binary-encounter-Bethe (BEB) theory on G0W0 levels//ωB97X-D3(BJ) gives gaseous CoCp(CO)(PH3) (name: carbonyl(cyclopentadienyl)(phosphine)cobalt) (remark: not checked against measurements) a Maxwellian electron-impact ionization rate coefficient at T$_e$ = 2 eV of 1.3e-15 m³/s, a Maxwellian electron-impact ionization rate coefficient at T$_e$ = 3 eV of 7.3e-15 m³/s, a Maxwellian electron-impact ionization rate coefficient at T$_e$ = 5 eV of 3.7e-14 m³/s and a Maxwellian electron-impact ionization rate coefficient at T$_e$ = 10 eV of 1.7e-13 m³/s.
binary-encounter-Bethe (BEB) theory on G0W0 levels//ωB97X-D3(BJ) predicts that gaseous Si(CF3)Cl3 (name: trichloro(trifluoromethyl)silane) (remark: not checked against measurements) has a Maxwellian electron-impact ionization rate coefficient at T$_e$ = 2 eV of 1.3e-16 m³/s, a Maxwellian electron-impact ionization rate coefficient at T$_e$ = 3 eV of 1.6e-15 m³/s, a Maxwellian electron-impact ionization rate coefficient at T$_e$ = 5 eV of 1.4e-14 m³/s and a Maxwellian electron-impact ionization rate coefficient at T$_e$ = 10 eV of 9.2e-14 m³/s.
binary-encounter-Bethe (BEB) theory on G0W0 levels//ωB97X-D3(BJ) gives gaseous B(CH2tBu)Cl2 (name: dichloro(neopentyl)borane) (remark: not checked against measurements) a Maxwellian electron-impact ionization rate coefficient at T$_e$ = 2 eV of 3.3e-16 m³/s, a Maxwellian electron-impact ionization rate coefficient at T$_e$ = 3 eV of 3.5e-15 m³/s, a Maxwellian electron-impact ionization rate coefficient at T$_e$ = 5 eV of 2.7e-14 m³/s and a Maxwellian electron-impact ionization rate coefficient at T$_e$ = 10 eV of 1.5e-13 m³/s.
binary-encounter-Bethe (BEB) theory on G0W0 levels//ωB97X-D3(BJ) predicts that gaseous SiH2Br2 (name: dibromosilane) (remark: not checked against measurements) has a Maxwellian electron-impact ionization rate coefficient at T$_e$ = 2 eV of 3.1e-16 m³/s, a Maxwellian electron-impact ionization rate coefficient at T$_e$ = 3 eV of 2.8e-15 m³/s, a Maxwellian electron-impact ionization rate coefficient at T$_e$ = 5 eV of 1.9e-14 m³/s and a Maxwellian electron-impact ionization rate coefficient at T$_e$ = 10 eV of 9.6e-14 m³/s.
binary-encounter-Bethe (BEB) theory on Hartree-Fock orbitals with an ωB97M-V threshold predicts that gaseous Y(iPr-fmd)3 (name: tris(N,N'-diisopropylformamidinato)yttrium) (remark: not checked against measurements) has a Maxwellian electron-impact ionization rate coefficient at T$_e$ = 2 eV of 2.1e-15 m³/s, a Maxwellian electron-impact ionization rate coefficient at T$_e$ = 3 eV of 1.4e-14 m³/s, a Maxwellian electron-impact ionization rate coefficient at T$_e$ = 5 eV of 8.6e-14 m³/s and a Maxwellian electron-impact ionization rate coefficient at T$_e$ = 10 eV of 4.6e-13 m³/s.
binary-encounter-Bethe (BEB) theory on G0W0 levels//ωB97X-D3(BJ) gives gaseous IrF2Cl2 (name: dichlorodifluoroiridium) (remark: not checked against measurements) a Maxwellian electron-impact ionization rate coefficient at T$_e$ = 2 eV of 1.6e-16 m³/s, a Maxwellian electron-impact ionization rate coefficient at T$_e$ = 3 eV of 1.8e-15 m³/s, a Maxwellian electron-impact ionization rate coefficient at T$_e$ = 5 eV of 1.4e-14 m³/s and a Maxwellian electron-impact ionization rate coefficient at T$_e$ = 10 eV of 8.5e-14 m³/s.
binary-encounter-Bethe (BEB) theory on G0W0 levels//ωB97X-D3(BJ) gives gaseous TaCl2 (name: tantalum dichloride) (remark: not checked against measurements; a ground state's spin is unsure) a Maxwellian electron-impact ionization rate coefficient at T$_e$ = 2 eV of 6.5e-16 m³/s, a Maxwellian electron-impact ionization rate coefficient at T$_e$ = 3 eV of 4.2e-15 m³/s, a Maxwellian electron-impact ionization rate coefficient at T$_e$ = 5 eV of 2.3e-14 m³/s and a Maxwellian electron-impact ionization rate coefficient at T$_e$ = 10 eV of 1e-13 m³/s.
binary-encounter-Bethe (BEB) theory on G0W0 levels//ωB97X-D3(BJ) gives gaseous BCl2(NEt2) (name: dichloro(diethylamino)borane) (remark: not checked against measurements) a Maxwellian electron-impact ionization rate coefficient at T$_e$ = 2 eV of 3.8e-16 m³/s, a Maxwellian electron-impact ionization rate coefficient at T$_e$ = 3 eV of 3.6e-15 m³/s, a Maxwellian electron-impact ionization rate coefficient at T$_e$ = 5 eV of 2.6e-14 m³/s and a Maxwellian electron-impact ionization rate coefficient at T$_e$ = 10 eV of 1.5e-13 m³/s.
binary-encounter-Bethe (BEB) theory on G0W0 levels//ωB97X-D3(BJ) predicts that gaseous Hf(SMe)4 (name: tetrakis(methanethiolato)hafnium) (remark: not checked against measurements) has a Maxwellian electron-impact ionization rate coefficient at T$_e$ = 2 eV of 1.6e-15 m³/s, a Maxwellian electron-impact ionization rate coefficient at T$_e$ = 3 eV of 1.1e-14 m³/s, a Maxwellian electron-impact ionization rate coefficient at T$_e$ = 5 eV of 6.1e-14 m³/s and a Maxwellian electron-impact ionization rate coefficient at T$_e$ = 10 eV of 2.8e-13 m³/s.
binary-encounter-Bethe (BEB) theory on G0W0 levels//ωB97X-D3(BJ) gives gaseous H2Se (name: hydrogen selenide) (remark: not checked against measurements) a Maxwellian electron-impact ionization rate coefficient at T$_e$ = 2 eV of 2.4e-16 m³/s, a Maxwellian electron-impact ionization rate coefficient at T$_e$ = 3 eV of 1.7e-15 m³/s, a Maxwellian electron-impact ionization rate coefficient at T$_e$ = 5 eV of 1e-14 m³/s and a Maxwellian electron-impact ionization rate coefficient at T$_e$ = 10 eV of 4.5e-14 m³/s.
binary-encounter-Bethe (BEB) theory on G0W0 levels//ωB97X-D3(BJ) predicts that gaseous Pd(NH2)(hfac) (name: amido(hexafluoroacetylacetonato)palladium) (remark: not checked against measurements) has a Maxwellian electron-impact ionization rate coefficient at T$_e$ = 2 eV of 4.3e-16 m³/s, a Maxwellian electron-impact ionization rate coefficient at T$_e$ = 3 eV of 3.6e-15 m³/s, a Maxwellian electron-impact ionization rate coefficient at T$_e$ = 5 eV of 2.5e-14 m³/s and a Maxwellian electron-impact ionization rate coefficient at T$_e$ = 10 eV of 1.5e-13 m³/s.
binary-encounter-Bethe (BEB) theory on G0W0 levels//ωB97X-D3(BJ) gives gaseous Si(O)MeF (name: fluoro(methyl)oxosilicon) (remark: not checked against measurements) a Maxwellian electron-impact ionization rate coefficient at T$_e$ = 2 eV of 9.3e-17 m³/s, a Maxwellian electron-impact ionization rate coefficient at T$_e$ = 3 eV of 9.8e-16 m³/s, a Maxwellian electron-impact ionization rate coefficient at T$_e$ = 5 eV of 7.8e-15 m³/s and a Maxwellian electron-impact ionization rate coefficient at T$_e$ = 10 eV of 4.8e-14 m³/s.